Calculated properties

Within r2SCAN+rVV10, LaSn2 (Cmmm) is found to have a modulus of rigidity of 29 GPa and a tensile modulus of 74 GPa.
Within DD-RSH-CAM, as a correction to r2SCAN, a (110) slab of diopside (CaMgSi2O6) (C2/c) is found to have a DD-RSH-CAM ionization potential of 10.09 eV and a depth of the DD-RSH-CAM conduction band minimum below the vacuum level of 0.83 eV.
Within DFT-r2SCAN, Zn2TaN3 (Cmc21) is found to have a degree of flatness of the equilibrium particle shape of 1.28 and a weighted surface energy of the Wulff shape of 1.54 J m-2.
Within r2SCAN+rVV10, Ho5BeS4 (I4/m) (remark: 4f moments left out) is found to have a magnetic moment per atom of 0.0 μB per atom.